First-principles data

Formula  Case  Functional  Remark  Surface deformation energy [eV]  Distortion energy of the adsorbate, E_dist,ads [eV]  Adsorbate-slab interaction energy, excluding deformation energies [eV]  E_ads,nl (nonlocal dispersion part of the adsorption energy) [eV]  ΔZPE of adsorption [eV]  ω_max of the adsorbate (harmonic) [1/cm]
clean monoclinic HfO2(001) substrate after NH2 adsorption  coverage 0.95 per nm², intact  r2SCAN+rVV10  the surface is metastable, as it has a lower form  0.67  0.03  -2.50  -0.17  0.18  3558
GaMe adsorbed on α-cristobalite SiO2(101) with 4.9 single silanols per nm²  coverage 0.61 per nm², intact  r2SCAN+rVV10  at best metastable, as a reacted form is lower in r2SCAN+rVV10  0.17  0.00  -0.92  -0.17  0.06  3073